Relaxed structures from a DFT study of W on Si's site at the Si core of the basal 90° Shockley partial in SiC (P63mc)

They can include metastable forms and reference structures, such as a clean host or a free molecule. Learned potentials proposed many of the starting structures, and made any amorphous part.

The defect in the dipole's cell (C448Si447W, charge -1, net moment 1 μB), relaxed in r2SCAN:
896
Lattice="19.5304 -20.1947 -1.4829 17.7455 20.1947 1.5496 0 0 12.3107" pbc="T T T"
C 7.013 -2.981 -0.082
Si 5.335 -2.255 -0.096
C 19.107 -17.969 -0.004
Si 20.904 -17.345 -0.015
C 20.987 -15.45 0.004
C 15.694 -15.422 0.019
Si 17.465 -14.8 0.015
Si 22.778 -14.825 0.004
C 17.502 -12.906 0.026
C 22.817 -12.92 0.025
Si 15.738 -12.276 0.03
Si 21.043 -12.285 0.026
Si 26.39 -12.311 0.045
C 10.429 -10.42 0.03
C 15.737 -10.395 0.04
C 21.053 -10.39 0.039
C 26.4 -10.394 0.047
Si 13.963 -9.781 0.04
Si 19.273 -9.758 0.042
Si 24.62 -9.743 0.043
C 8.648 -7.955 0.007
Si 10.42 -7.36 0.039
C 31.812 -5.314 0.044
Si 6.936 -4.855 -0.03
Si 28.18 -4.564 0.048
C 33.729 -2.806 0.027
C 28.169 -2.562 0.043
Si 31.951 -2.145 0.031
C 13.94 -7.901 0.053
C 19.249 -7.862 0.054
C 24.616 -7.827 0.05
C 29.972 -7.82 0.054
Si 15.695 -7.259 0.058
Si 21.021 -7.228 0.053
Si 26.4 -7.17 0.052
C 10.412 -5.51 0.061
C 15.642 -5.375 0.076
C 20.965 -5.338 0.063
C 26.384 -5.248 0.054
Si 12.138 -4.82 0.081
Si 17.39 -4.726 0.073
Si 22.735 -4.688 0.06
C 12.082 -2.934 0.124
C 17.273 -2.834 0.087
C 22.611 -2.798 0.065
Si 15.479 -2.218 0.107
Si 20.786 -2.183 0.073
Si 26.181 -2.064 0.059
C 15.249 -0.333 0.131
C 20.552 -0.301 0.076
C 25.693 -0.243 0.074
Si 18.757 0.323 0.089
Si 10.319 -2.409 0.153
Si 13.425 0.279 0.186
C 9.896 -0.575 0.45
C 8.309 -0.56 1.103
Si 7.891 -2.393 1.443
C 2.936 -0.318 1.431
Si 4.761 0.293 1.377
C 4.941 2.184 1.44
Si 6.779 2.769 1.442
Si 18.25 -17.331 1.54
C 23.66 -15.47 1.539
Si 20.114 -14.811 1.547
Si 7.767 -7.354 1.539
C 7.78 -5.497 1.523
C 4.44 -2.877 1.455
Si 2.716 -2.214 1.464
C 34.882 -0.289 1.546
Si 36.685 0.334 1.536
Si 26.605 0.502 1.528
C 6.822 4.678 1.496
Si 10.429 10.444 1.544
C 15.801 12.311 1.538
C 21.101 12.282 1.537
Si 17.585 12.932 1.534
Si 22.873 12.884 1.537
Si 12.241 12.979 1.536
C 17.646 14.825 1.518
C 22.91 14.761 1.516
Si 14.097 15.49 1.522
Si 19.436 15.451 1.51
C 19.557 17.349 1.484
Si 17.813 17.996 1.494
C 18.334 -15.439 1.55
Si 14.836 -14.776 1.561
C 14.86 -12.892 1.568
C 20.154 -12.911 1.562
C 25.49 -12.943 1.577
Si 13.092 -12.274 1.569
Si 18.385 -12.281 1.566
Si 23.714 -12.292 1.568
C 13.089 -10.406 1.576
C 18.389 -10.392 1.578
C 23.726 -10.387 1.579
Si 11.313 -9.81 1.572
Si 16.614 -9.764 1.581
Si 21.942 -9.752 1.58
Si 27.291 -9.742 1.589
C 11.301 -7.947 1.579
C 16.587 -7.874 1.594
C 21.927 -7.85 1.59
C 27.296 -7.815 1.59
Si 13.053 -7.3 1.593
Si 18.351 -7.241 1.595
Si 23.706 -7.205 1.591
Si 29.078 -7.163 1.591
C 13.018 -5.425 1.615
C 18.292 -5.354 1.609
C 23.662 -5.31 1.597
C 29.091 -5.227 1.589
Si 9.542 -4.92 1.602
Si 14.751 -4.752 1.619
Si 20.052 -4.711 1.605
Si 30.925 -4.655 1.584
Si 25.442 -4.641 1.597
C 14.649 -2.859 1.645
C 19.928 -2.82 1.614
C 25.339 -2.752 1.602
C 30.996 -2.757 1.578
Si 18.122 -2.2 1.626
Si 34.669 -2.183 1.561
Si 23.474 -2.149 1.606
Si 29.19 -2.066 1.629
C 17.908 -0.315 1.635
C 23.166 -0.279 1.616
Si 21.391 0.337 1.619
Si 31.398 0.402 1.581
C 10.508 2.086 1.645
C 15.933 2.203 1.632
C 21.237 2.231 1.605
C 31.588 2.283 1.572
C 26.418 2.378 1.592
Si 12.302 2.77 1.639
Si 17.697 2.837 1.615
Si 22.981 2.874 1.598
Si 33.361 2.884 1.564
Si 28.152 2.989 1.597
C 12.236 4.674 1.597
C 17.612 4.727 1.593
C 22.918 4.76 1.585
C 28.183 4.851 1.579
Si 8.628 5.29 1.56
Si 14.02 5.333 1.593
Si 19.379 5.364 1.586
Si 24.666 5.421 1.582
Si 29.948 5.442 1.577
C 8.637 7.222 1.553
C 13.991 7.241 1.573
C 19.338 7.258 1.572
C 24.643 7.295 1.574
C 29.955 7.315 1.579
Si 12.204 7.867 1.566
Si 17.559 7.879 1.57
Si 22.87 7.889 1.57
Si 28.18 7.913 1.577
C 12.206 9.78 1.551
C 17.55 9.771 1.555
C 22.857 9.763 1.559
Si 15.777 10.409 1.552
Si 21.09 10.394 1.554
Si 26.398 10.374 1.567
C 9.557 -3.089 1.664
Si 12.866 -2.26 1.672
Si 16.1 0.309 1.66
C 12.574 -0.377 1.753
C 29.597 -0.23 1.754
Si 10.704 0.185 1.887
Si 7.492 0.207 2.752
C 5.621 -0.36 2.886
Si 6.935 -4.855 3.047
C 7.012 -2.981 2.996
Si 5.335 -2.255 2.981
Si 2.077 0.321 2.979
C 7.686 2.106 2.971
C 2.246 2.214 3
Si 4.058 2.827 2.988
Si 5.932 5.335 3.037
Si 22.072 15.42 3.046
C 16.897 17.364 3.037
C 19.113 -17.968 3.074
Si 20.906 -17.344 3.063
C 15.698 -15.42 3.096
C 20.989 -15.449 3.082
Si 17.468 -14.799 3.092
Si 22.779 -14.825 3.082
C 17.504 -12.905 3.104
C 22.817 -12.919 3.103
Si 15.739 -12.274 3.107
Si 21.044 -12.284 3.104
Si 26.39 -12.311 3.122
C 10.429 -10.417 3.108
C 15.737 -10.394 3.118
C 21.053 -10.389 3.116
C 26.4 -10.394 3.125
Si 13.963 -9.78 3.118
Si 19.273 -9.758 3.119
Si 24.619 -9.744 3.121
C 8.648 -7.954 3.084
C 13.94 -7.9 3.13
C 19.249 -7.862 3.132
C 24.615 -7.829 3.128
C 29.973 -7.821 3.131
Si 10.42 -7.36 3.117
Si 15.695 -7.258 3.136
Si 21.022 -7.228 3.131
Si 26.399 -7.172 3.13
C 10.412 -5.51 3.139
C 20.965 -5.338 3.141
C 26.382 -5.257 3.133
C 31.816 -5.317 3.121
Si 22.736 -4.688 3.139
Si 28.176 -4.57 3.136
C 22.612 -2.799 3.146
C 33.743 -2.811 3.105
C 28.162 -2.608 3.144
Si 26.21 -2.061 3.135
Si 31.973 -2.144 3.111
C 32.261 -0.259 3.096
C 25.827 -0.22 3.121
Si 24.042 0.361 3.134
Si 34.048 0.35 3.09
C 34.215 2.242 3.097
C 23.86 2.257 3.134
C 29.015 2.4 3.133
Si 9.544 2.694 3.137
Si 20.353 2.85 3.143
Si 30.766 2.943 3.118
Si 25.571 2.951 3.134
C 9.528 4.628 3.116
C 14.933 4.711 3.136
C 20.273 4.738 3.127
C 25.547 4.824 3.121
C 30.818 4.82 3.114
Si 11.32 5.299 3.127
Si 16.709 5.354 3.129
Si 22.031 5.378 3.123
Si 27.302 5.458 3.117
C 11.31 7.222 3.107
C 16.67 7.253 3.111
C 21.995 7.266 3.111
C 27.295 7.323 3.115
Si 9.531 7.869 3.093
Si 14.885 7.874 3.109
Si 20.221 7.881 3.108
Si 25.52 7.905 3.112
C 9.537 9.792 3.082
C 14.882 9.773 3.093
C 20.207 9.766 3.095
C 25.511 9.769 3.106
Si 13.105 10.419 3.088
Si 18.439 10.403 3.091
Si 23.739 10.381 3.097
C 13.127 12.33 3.076
C 18.458 12.299 3.075
C 23.74 12.256 3.081
Si 14.92 12.947 3.074
Si 20.235 12.917 3.072
C 14.977 14.843 3.061
C 20.291 14.806 3.053
Si 16.779 15.467 3.055
C 15.642 -5.375 3.154
Si 12.138 -4.82 3.158
Si 17.39 -4.726 3.151
C 12.082 -2.934 3.202
C 17.273 -2.834 3.166
Si 10.319 -2.409 3.231
Si 15.479 -2.218 3.184
Si 20.788 -2.185 3.153
C 15.249 -0.333 3.21
C 20.555 -0.304 3.161
Si 18.759 0.322 3.171
C 13.242 2.171 3.189
C 18.598 2.216 3.155
Si 15.017 2.819 3.168
Si 13.424 0.279 3.264
Si 28.811 0.539 3.287
C 9.896 -0.575 3.528
C 8.309 -0.559 4.181
C 4.439 -2.876 4.533
Si 7.89 -2.393 4.521
Si 2.716 -2.214 4.542
C 2.934 -0.318 4.509
Si 4.761 0.293 4.454
C 4.941 2.184 4.517
Si 6.779 2.769 4.52
Si 18.254 -17.33 4.618
C 23.66 -15.47 4.617
C 18.336 -15.438 4.628
Si 14.839 -14.772 4.636
Si 20.115 -14.81 4.625
C 14.862 -12.889 4.645
C 20.155 -12.911 4.64
Si 13.093 -12.272 4.647
Si 18.386 -12.281 4.644
Si 23.714 -12.292 4.646
Si 7.767 -7.354 4.617
C 7.78 -5.497 4.601
Si 34.679 -2.184 4.639
C 34.902 -0.291 4.625
Si 36.695 0.334 4.615
C 31.606 2.28 4.647
Si 33.371 2.885 4.641
C 6.822 4.678 4.574
Si 8.628 5.29 4.637
C 8.637 7.222 4.631
C 19.338 7.258 4.649
Si 12.204 7.867 4.644
Si 17.559 7.879 4.647
Si 22.87 7.889 4.648
C 12.207 9.78 4.629
C 17.551 9.771 4.633
C 22.856 9.764 4.637
Si 10.43 10.443 4.621
Si 15.777 10.408 4.629
Si 21.09 10.394 4.631
Si 26.397 10.376 4.645
C 15.801 12.31 4.614
C 21.1 12.282 4.614
Si 17.585 12.932 4.611
Si 22.872 12.884 4.615
Si 12.243 12.978 4.613
C 17.647 14.824 4.595
C 22.909 14.762 4.593
Si 14.101 15.488 4.6
Si 19.437 15.451 4.588
C 19.558 17.349 4.56
Si 17.814 17.996 4.57
C 18.014 19.892 4.553
C 25.49 -12.943 4.654
C 13.089 -10.404 4.655
C 18.39 -10.392 4.656
C 23.726 -10.387 4.657
Si 11.313 -9.81 4.65
Si 16.614 -9.764 4.659
Si 21.943 -9.752 4.658
Si 27.292 -9.742 4.667
C 11.301 -7.947 4.657
C 16.587 -7.874 4.672
C 21.927 -7.849 4.668
C 27.297 -7.816 4.668
Si 13.053 -7.3 4.671
Si 18.351 -7.241 4.673
Si 23.707 -7.204 4.668
Si 29.081 -7.165 4.67
C 13.017 -5.425 4.693
C 18.292 -5.355 4.686
C 23.663 -5.309 4.675
C 29.097 -5.236 4.667
Si 9.542 -4.92 4.679
Si 14.751 -4.752 4.697
Si 20.052 -4.712 4.683
Si 30.93 -4.656 4.661
Si 25.445 -4.637 4.673
C 9.557 -3.089 4.742
C 14.648 -2.86 4.723
C 19.928 -2.821 4.692
C 31.016 -2.762 4.653
C 25.347 -2.744 4.676
Si 12.866 -2.26 4.75
Si 18.122 -2.201 4.704
Si 23.488 -2.15 4.682
Si 29.227 -2.031 4.671
C 17.91 -0.316 4.714
C 23.215 -0.277 4.682
C 29.729 -0.198 4.699
Si 16.101 0.309 4.738
Si 21.419 0.338 4.689
Si 31.46 0.385 4.656
Si 26.707 0.522 4.663
C 10.508 2.086 4.723
C 15.933 2.203 4.71
C 21.244 2.229 4.681
C 26.438 2.387 4.667
Si 12.302 2.77 4.716
Si 17.698 2.837 4.692
Si 22.989 2.868 4.674
Si 28.168 3.029 4.665
C 12.236 4.674 4.675
C 17.612 4.727 4.67
C 22.92 4.757 4.662
C 28.181 4.88 4.656
Si 14.02 5.333 4.67
Si 19.379 5.364 4.664
Si 24.667 5.422 4.659
Si 29.951 5.453 4.654
C 13.991 7.241 4.65
C 24.643 7.297 4.652
C 29.957 7.324 4.657
Si 28.18 7.917 4.655
C 12.573 -0.377 4.83
Si 10.704 0.185 4.965
Si 7.492 0.207 5.829
C 5.621 -0.36 5.964
C 7.686 2.106 6.049
Si 20.906 -17.344 6.142
Si 6.935 -4.855 6.125
C 7.012 -2.981 6.074
Si 5.334 -2.254 6.059
Si 2.077 0.322 6.06
C 2.246 2.214 6.08
Si 4.059 2.827 6.066
Si 5.932 5.335 6.115
Si 20.235 12.917 6.15
C 14.98 14.84 6.139
C 20.291 14.807 6.13
Si 22.071 15.421 6.124
Si 16.781 15.465 6.133
C 16.904 17.362 6.115
C 19.112 -17.968 6.155
C 15.697 -15.421 6.173
C 20.989 -15.449 6.16
Si 17.467 -14.799 6.17
Si 22.779 -14.825 6.16
C 17.503 -12.905 6.181
C 22.817 -12.92 6.181
Si 15.739 -12.275 6.185
Si 21.044 -12.284 6.182
Si 26.39 -12.311 6.2
C 10.429 -10.417 6.187
C 15.737 -10.395 6.196
C 21.053 -10.389 6.194
C 26.4 -10.394 6.203
Si 13.963 -9.78 6.197
Si 19.273 -9.758 6.197
Si 24.62 -9.743 6.199
C 8.648 -7.954 6.162
C 13.94 -7.901 6.209
C 19.249 -7.862 6.209
C 24.616 -7.828 6.206
C 29.975 -7.824 6.209
Si 10.42 -7.36 6.195
Si 15.695 -7.259 6.214
Si 21.022 -7.228 6.209
Si 26.4 -7.17 6.207
C 10.411 -5.51 6.217
C 15.642 -5.375 6.231
C 20.966 -5.338 6.218
C 26.385 -5.252 6.209
C 31.818 -5.318 6.2
Si 12.138 -4.82 6.236
Si 17.39 -4.727 6.229
Si 22.736 -4.687 6.215
Si 28.183 -4.563 6.203
C 17.272 -2.835 6.243
C 22.616 -2.797 6.22
C 33.753 -2.816 6.183
C 28.178 -2.596 6.195
Si 20.792 -2.185 6.228
Si 26.216 -2.057 6.213
Si 31.987 -2.145 6.186
C 20.571 -0.303 6.231
C 32.307 -0.266 6.176
C 25.837 -0.223 6.227
Si 18.767 0.322 6.244
Si 34.071 0.349 6.172
Si 24.056 0.357 6.223
Si 28.838 0.547 6.152
C 18.6 2.216 6.231
C 34.223 2.242 6.175
C 23.865 2.254 6.212
C 29.028 2.419 6.187
Si 9.544 2.694 6.215
Si 15.016 2.819 6.245
Si 20.356 2.849 6.219
Si 25.577 2.95 6.203
Si 30.776 2.948 6.183
C 9.528 4.628 6.194
C 14.933 4.711 6.214
C 20.274 4.737 6.204
C 25.547 4.824 6.197
C 30.824 4.826 6.188
Si 11.32 5.299 6.205
Si 16.709 5.354 6.206
Si 22.032 5.377 6.199
Si 27.299 5.468 6.192
C 11.311 7.222 6.185
C 16.67 7.253 6.189
C 21.995 7.265 6.188
C 27.294 7.33 6.194
Si 9.531 7.869 6.17
Si 14.885 7.874 6.186
Si 20.221 7.881 6.186
Si 25.519 7.908 6.19
C 9.537 9.791 6.16
C 14.882 9.773 6.171
C 20.208 9.766 6.172
C 25.51 9.771 6.184
Si 13.105 10.419 6.166
Si 18.439 10.403 6.169
Si 23.738 10.383 6.174
C 13.128 12.329 6.154
C 18.458 12.299 6.153
C 23.739 12.257 6.158
Si 14.921 12.945 6.152
C 12.082 -2.934 6.28
Si 10.319 -2.409 6.309
Si 15.478 -2.219 6.262
C 15.247 -0.334 6.287
Si 13.424 0.279 6.341
C 13.242 2.171 6.266
C 9.895 -0.575 6.605
C 8.309 -0.559 7.258
Si 4.761 0.293 7.533
C 4.439 -2.876 7.611
Si 7.89 -2.393 7.599
Si 2.716 -2.214 7.621
C 2.935 -0.318 7.588
C 29.715 -0.199 7.631
C 4.941 2.184 7.596
Si 6.779 2.769 7.598
C 19.559 17.349 7.639
Si 17.816 17.996 7.649
C 18.015 19.892 7.636
Si 18.249 -17.332 7.696
C 23.66 -15.47 7.695
C 18.334 -15.439 7.706
Si 14.834 -14.777 7.712
Si 20.113 -14.811 7.702
C 14.859 -12.893 7.722
C 20.154 -12.911 7.718
C 25.49 -12.943 7.732
Si 13.091 -12.275 7.725
Si 18.385 -12.281 7.722
Si 23.714 -12.292 7.724
C 13.088 -10.407 7.733
C 18.389 -10.393 7.734
C 23.726 -10.387 7.735
Si 11.313 -9.811 7.729
Si 16.614 -9.764 7.737
Si 21.943 -9.752 7.735
Si 27.292 -9.742 7.744
C 11.301 -7.947 7.735
C 21.927 -7.849 7.746
C 27.297 -7.816 7.745
Si 7.767 -7.354 7.695
Si 13.053 -7.3 7.749
Si 23.707 -7.205 7.745
Si 29.081 -7.165 7.745
C 7.78 -5.497 7.678
C 29.096 -5.236 7.74
Si 30.929 -4.656 7.737
Si 25.444 -4.637 7.749
C 31.014 -2.762 7.726
Si 34.678 -2.184 7.719
Si 29.224 -2.034 7.708
C 34.9 -0.291 7.716
Si 36.694 0.334 7.7
Si 31.453 0.384 7.691
C 31.604 2.278 7.717
C 26.434 2.388 7.743
Si 22.988 2.869 7.748
Si 33.369 2.884 7.714
Si 28.167 3.028 7.713
C 6.822 4.678 7.652
C 17.612 4.727 7.747
C 22.92 4.758 7.739
C 28.181 4.878 7.726
Si 8.628 5.29 7.715
Si 14.02 5.333 7.748
Si 19.379 5.364 7.74
Si 24.667 5.422 7.734
Si 29.95 5.452 7.725
C 8.637 7.222 7.709
C 13.991 7.241 7.728
C 19.338 7.258 7.726
C 24.643 7.297 7.729
C 29.956 7.323 7.734
Si 12.204 7.867 7.722
Si 17.559 7.879 7.725
Si 22.87 7.889 7.725
Si 28.179 7.917 7.734
C 12.207 9.779 7.707
C 17.551 9.771 7.71
C 22.856 9.764 7.714
Si 10.43 10.442 7.699
Si 15.777 10.408 7.707
Si 21.09 10.394 7.709
Si 26.397 10.376 7.722
C 15.801 12.31 7.693
C 21.1 12.282 7.692
Si 17.585 12.931 7.69
Si 22.872 12.884 7.693
Si 12.244 12.977 7.692
C 17.647 14.824 7.674
C 22.909 14.762 7.671
Si 14.105 15.485 7.678
Si 19.437 15.451 7.666
C 16.587 -7.874 7.75
Si 18.351 -7.241 7.751
C 13.017 -5.425 7.771
C 18.292 -5.355 7.764
C 23.663 -5.309 7.752
Si 9.542 -4.92 7.757
Si 14.75 -4.752 7.775
Si 20.052 -4.712 7.76
C 9.557 -3.089 7.82
C 14.648 -2.859 7.8
C 19.928 -2.821 7.766
C 25.347 -2.744 7.754
Si 12.866 -2.26 7.827
Si 18.122 -2.201 7.779
Si 23.487 -2.15 7.757
C 17.909 -0.316 7.786
C 23.213 -0.277 7.767
Si 16.101 0.309 7.813
Si 21.418 0.338 7.769
Si 26.679 0.526 7.799
C 10.508 2.086 7.8
C 15.933 2.203 7.786
C 21.244 2.23 7.758
Si 12.302 2.77 7.794
Si 17.698 2.837 7.768
C 12.236 4.674 7.752
C 12.573 -0.377 7.908
Si 10.704 0.185 8.043
Si 7.492 0.207 8.907
C 5.622 -0.36 9.042
Si 28.812 0.537 9.043
Si 5.335 -2.255 9.137
Si 2.077 0.321 9.14
C 7.686 2.106 9.126
Si 4.058 2.827 9.144
C 19.107 -17.969 9.232
Si 20.903 -17.345 9.22
C 20.987 -15.45 9.238
C 15.692 -15.422 9.25
Si 17.464 -14.801 9.247
Si 22.778 -14.825 9.238
C 8.648 -7.955 9.24
Si 6.935 -4.855 9.203
C 7.012 -2.981 9.151
C 28.159 -2.61 9.249
C 2.246 2.214 9.158
C 29.007 2.393 9.241
Si 30.763 2.941 9.249
Si 5.932 5.335 9.193
Si 9.531 7.869 9.248
C 9.537 9.791 9.238
C 14.882 9.773 9.249
Si 13.105 10.419 9.244
Si 18.439 10.403 9.247
C 13.128 12.329 9.233
C 18.458 12.299 9.231
C 23.739 12.256 9.236
Si 14.921 12.946 9.231
Si 20.235 12.917 9.228
C 14.98 14.84 9.219
C 20.291 14.806 9.209
Si 22.071 15.42 9.202
Si 16.781 15.466 9.211
C 16.903 17.362 9.195
C 17.502 -12.907 9.259
C 22.817 -12.92 9.258
Si 15.737 -12.276 9.262
Si 21.043 -12.285 9.259
Si 26.39 -12.311 9.278
C 10.429 -10.421 9.265
C 15.737 -10.396 9.273
C 21.053 -10.39 9.272
C 26.4 -10.394 9.28
Si 13.963 -9.781 9.274
Si 19.273 -9.758 9.275
Si 24.619 -9.744 9.276
C 13.94 -7.901 9.286
C 19.249 -7.862 9.287
C 24.615 -7.829 9.283
C 29.973 -7.821 9.287
Si 10.42 -7.36 9.273
Si 15.695 -7.259 9.291
Si 21.022 -7.228 9.286
Si 26.398 -7.173 9.284
C 10.411 -5.51 9.294
C 15.642 -5.375 9.309
C 20.965 -5.338 9.296
C 26.381 -5.257 9.286
C 31.815 -5.316 9.279
Si 12.138 -4.82 9.314
Si 17.39 -4.726 9.306
Si 22.735 -4.688 9.292
Si 28.175 -4.572 9.27
C 17.273 -2.835 9.32
C 22.612 -2.799 9.295
C 33.741 -2.81 9.26
Si 15.479 -2.218 9.339
Si 20.787 -2.185 9.303
Si 26.21 -2.063 9.292
Si 31.969 -2.144 9.262
C 20.554 -0.303 9.302
C 32.25 -0.258 9.256
C 25.826 -0.218 9.336
Si 18.759 0.322 9.318
Si 24.038 0.364 9.313
Si 34.043 0.35 9.253
C 13.242 2.171 9.344
C 18.598 2.216 9.308
C 34.213 2.242 9.253
C 23.858 2.258 9.291
Si 9.544 2.694 9.293
Si 15.017 2.819 9.322
Si 20.353 2.85 9.295
Si 25.568 2.955 9.278
C 9.528 4.628 9.271
C 14.933 4.711 9.291
C 20.273 4.738 9.281
C 25.546 4.825 9.274
C 30.815 4.817 9.262
Si 11.32 5.299 9.283
Si 16.709 5.353 9.284
Si 22.031 5.378 9.275
Si 27.302 5.456 9.269
C 11.311 7.222 9.262
C 16.67 7.253 9.266
C 21.995 7.266 9.265
C 27.296 7.322 9.273
Si 14.885 7.874 9.264
Si 20.221 7.881 9.263
Si 25.52 7.905 9.268
C 20.207 9.766 9.25
C 25.511 9.769 9.261
Si 23.739 10.381 9.252
C 12.082 -2.934 9.357
Si 10.319 -2.409 9.386
C 15.249 -0.333 9.363
Si 13.424 0.279 9.418
C 9.896 -0.575 9.683
C 8.309 -0.559 10.336
C 29.571 -0.226 10.592
Si 4.762 0.293 10.611
C 4.44 -2.877 10.689
Si 7.891 -2.393 10.676
Si 2.716 -2.214 10.698
C 2.936 -0.318 10.666
C 4.941 2.184 10.673
Si 6.779 2.769 10.676
C 6.822 4.678 10.729
C 22.909 14.761 10.749
Si 19.437 15.451 10.744
C 19.558 17.349 10.718
Si 17.814 17.996 10.729
C 18.014 19.892 10.718
Si 18.243 -17.333 10.773
C 23.66 -15.47 10.772
C 18.331 -15.44 10.783
Si 14.836 -14.775 10.792
Si 20.112 -14.812 10.78
C 14.86 -12.892 10.8
C 20.153 -12.912 10.795
C 25.49 -12.943 10.81
Si 13.091 -12.278 10.802
Si 18.384 -12.282 10.799
Si 23.714 -12.292 10.801
C 13.088 -10.409 10.81
C 18.389 -10.393 10.811
C 23.726 -10.387 10.812
Si 11.313 -9.811 10.806
Si 16.614 -9.764 10.814
Si 21.942 -9.752 10.813
Si 27.291 -9.742 10.822
C 11.302 -7.948 10.812
C 16.587 -7.874 10.828
C 21.927 -7.85 10.823
C 27.296 -7.815 10.823
Si 7.767 -7.355 10.772
Si 13.053 -7.3 10.826
Si 18.351 -7.241 10.828
Si 23.706 -7.205 10.823
Si 29.078 -7.163 10.824
C 7.78 -5.497 10.756
C 13.017 -5.425 10.848
C 18.292 -5.354 10.841
C 23.662 -5.31 10.829
C 29.09 -5.227 10.818
Si 9.542 -4.92 10.835
Si 20.052 -4.711 10.837
Si 30.924 -4.655 10.814
Si 25.442 -4.641 10.825
C 19.927 -2.82 10.845
C 25.339 -2.751 10.827
C 30.993 -2.755 10.802
Si 34.668 -2.182 10.796
Si 23.473 -2.149 10.834
Si 29.186 -2.068 10.756
C 23.167 -0.279 10.832
C 34.881 -0.289 10.792
Si 21.391 0.337 10.839
Si 36.684 0.334 10.777
Si 31.388 0.403 10.775
C 21.237 2.231 10.835
C 31.584 2.284 10.793
C 26.415 2.378 10.819
Si 17.697 2.837 10.846
Si 22.981 2.874 10.826
Si 33.36 2.884 10.791
Si 28.151 2.984 10.789
C 12.236 4.674 10.83
C 17.612 4.727 10.825
C 22.918 4.76 10.816
C 28.182 4.847 10.804
Si 8.628 5.29 10.793
Si 14.02 5.333 10.826
Si 19.379 5.364 10.818
Si 24.666 5.421 10.812
Si 29.948 5.441 10.804
C 8.637 7.222 10.786
C 13.991 7.241 10.806
C 19.338 7.258 10.804
C 24.643 7.295 10.807
C 29.955 7.314 10.811
Si 12.204 7.867 10.799
Si 17.559 7.879 10.803
Si 22.87 7.889 10.803
Si 28.18 7.913 10.812
C 12.207 9.78 10.784
C 17.55 9.771 10.788
C 22.857 9.763 10.792
Si 10.43 10.443 10.777
Si 15.777 10.408 10.785
Si 21.09 10.394 10.787
Si 26.398 10.374 10.8
C 15.801 12.31 10.772
C 21.1 12.282 10.77
Si 17.585 12.932 10.768
Si 22.872 12.884 10.77
Si 12.243 12.978 10.77
C 17.647 14.824 10.753
Si 14.101 15.488 10.755
Si 14.751 -4.752 10.852
C 9.557 -3.089 10.897
C 14.649 -2.859 10.878
Si 12.866 -2.26 10.905
Si 18.121 -2.2 10.857
C 17.908 -0.315 10.864
Si 16.1 0.309 10.891
Si 26.588 0.503 10.933
C 10.508 2.086 10.878
C 15.932 2.203 10.864
Si 12.302 2.77 10.872
C 12.574 -0.377 10.986
Si 10.704 0.185 11.12
Si 7.493 0.207 11.984
C 5.622 -0.36 12.119
Si 2.076 0.321 12.215
C 7.686 2.106 12.204
C 2.245 2.213 12.235
Si 4.058 2.827 12.221
C 32.202 -0.257 12.33
W 28.806 0.398 12.337
Si 34.019 0.351 12.326
C 34.202 2.241 12.33
C 29.013 2.404 12.347
Si 30.777 2.948 12.34
C 9.528 4.628 12.349
C 30.818 4.82 12.344
Si 5.932 5.335 12.27
Si 27.305 5.445 12.348
C 11.311 7.222 12.34
C 16.67 7.253 12.344
C 21.995 7.266 12.344
C 27.297 7.313 12.349
Si 9.531 7.869 12.326
Si 14.885 7.874 12.342
Si 20.22 7.881 12.341
Si 25.522 7.902 12.345
C 9.537 9.792 12.315
C 14.882 9.773 12.326
C 20.207 9.766 12.328
C 25.512 9.767 12.339
Si 13.105 10.419 12.322
Si 18.439 10.403 12.324
Si 23.739 10.38 12.33
C 13.127 12.33 12.311
C 18.459 12.299 12.309
C 23.74 12.255 12.314
Si 14.92 12.947 12.308
Si 20.235 12.917 12.306
C 14.977 14.843 12.296
C 20.291 14.806 12.286
Si 22.072 15.42 12.28
Si 16.779 15.467 12.289
C 16.897 17.365 12.272
Si 23.965 0.366 12.38
C 13.242 2.171 12.422
C 18.596 2.216 12.387
C 23.847 2.261 12.368
Si 9.545 2.694 12.37
Si 15.017 2.819 12.4
Si 20.351 2.85 12.375
Si 25.564 2.954 12.362
C 14.933 4.711 12.369
C 20.272 4.738 12.359
C 25.544 4.822 12.353
Si 11.32 5.299 12.36
Si 16.709 5.353 12.362
Si 22.031 5.378 12.355
C 18.013 19.892 13.79
